Simulation summary

Formula	Symmetry	Case	Method	Remark	Result	observed
NbWSSe<sub>3</sub>	P3m1, No. 156	I replacing S (I<sub>S</sub>), 1 in 4	PBE+D3(BJ)	-	unit-cell parameter a 3.330 angstrom; unit-cell edge length c 12.61 angstrom; mean distance between the dopant and its 3 nearest neighbours 2.755 angstrom; ΔV/V (per-atom volumes) 1.741 %	-
WSSe	P-3m1, No. 164	two-dimensional crystal, 4 layers	r²SCAN+D3(BJ)	-	IP 4.68 eV	-
HfO<sub>2</sub>	Pbca, No. 61	(001)-oriented surface, 10.2 Å film	DFT (PBEsol)	-	IP 7.14 eV	-
L12 Pd<sub>3</sub>Fe	Pm-3m, No. 221	-	r2SCAN meta-GGA	doubtful	⟨v<sub>F</sub>⟩ 3.668 10⁵ m/s	-
ThRh<sub>2</sub>	P6<sub>3</sub>/mmc, No. 194	(10-10)-oriented surface, 8.1 Å film	r2SCAN meta-GGA	-	average nearest-neighbor distance 2.648 angstrom; film thickness measured between the outermost atomic centers 6.728 angstrom; separation of the closest pair of atoms 2.501 angstrom	-
FeAsS	P21/c	(100) surface, 15.6 Å film	DFT-LDA	doubtful: the gap is so narrow that the bands may be crossed or inverted	computed minimum direct band gap 0.274 eV	bulk FeAsS (P21/c): band gap 0.78 eV
Zr<sub>2</sub>TiS<sub>3</sub>Se<sub>3</sub>	R3, No. 146	-	PET-OMAD-S+D3(BJ) (machine-learned potential)	-	elastic stiffness constant C<sub>44</sub> 23.67 GPa	-
InGa<sub>2</sub>As<sub>3</sub>	Cm, No. 8	neutral As vacancy defect (v<sub>As</sub>) (next to 1 Ga and 3 In), under +0.8% of biaxial strain in the (10-10) plane ({211} on the underlying cubic axes), 24-atom cell	r2SCAN meta-GGA	doubtful: the moment doesn't fit the electron count, so bands are partly filled on this k-mesh	total spin magnetic moment of the cell 0.504 μ_B; max. atomic spin moment m<sub>s</sub> 0.043 μ_B	-
Mg<sub>2</sub>ZnO<sub>3</sub>	C2/m, No. 12	neutral Zn-on-Mg antisite defect (Zn<sub>Mg</sub>), under -1% of biaxial strain in the (11-20) plane ({110} on the underlying cubic axes), 24-atom cell	PBE0@PBE	-	computed largest energy gap near the Fermi level 5.406 eV; computed energy of the lowest unoccupied state relative to the highest occupied state 5.406 eV	-
GeBiSbTe4	R3m, No. 160	2D sheet, 1 layer	DFT-LDA	doubtful	electron affinity χ 4.64 eV	-
Bi<sub>3</sub>SbTe<sub>4</sub>Se<sub>2</sub>	-	two-dimensional crystal	DFT (PBEsol)	-	enthalpy of mixing from the two-dimensional end members Bi<sub>3</sub>SbTe<sub>6</sub> and Bi<sub>3</sub>SbSe<sub>6</sub> of the same structure type 13.07 meV per atom	-
Sc2GeHfO7	Cm	(010) surface, 4.4 Å film	r2SCAN meta-GGA	-	IP 5.99 eV	-